Simulation summary

formula, symmetry, system, theory, remark, result
InGa2Al2N5, "Imm2, No. 44", "neutral Ga monovacancy, 30-site supercell", r²SCAN, doubtful, calculated largest gap near E_F 0.980 eV
Cu3In2GaSe6, "C2, No. 5", -, HSE, doubtful: it includes the strain energy of another functional's geometry, enthalpy of formation -0.61 eV per atom
D019 Co3Pt, -, -, HSE, -, magnetic moment 1.55 μB/atom
La4Te2SeS, "P2/m, No. 10", "substitutional Cl impurity at the Se site, substituted fraction x = 1/4", r2SCAN+D3(BJ), "doubtful: the average over energy may be far from the value at the Fermi level itself, and can even change the other way", electronic density of states near the Fermi level (within about 0.4 eV) 0.530 states/eV per atom
TaNi6Ga, "P-6m2, No. 187", "neutral Ni monovacancy (site 1 of 2), 24-site supercell", r²SCAN, -, electronic density of states near the Fermi level (within about 0.4 eV) 0.606 states/eV per atom
IrCo5, "P-62m, No. 189", "substitutional Fe impurity at the Co site (next to 9 Co and 3 Ir), substituted fraction x = 1/30", r²SCAN, -, substitution energy E_sub 0.08 eV
orthorhombic BeSiN2, Pna21, "Pd substituting for Si, 1 in 16", LDA, -, total spin magnetic moment of the cell 2 μ_B; largest local magnetic moment (spin contribution) 0.704 μ_B
YNiGe2 (001), "Cmcm, No. 63", film 8.3 angstroms in thickness, LDA, -, calculated energy band gap 0.00 eV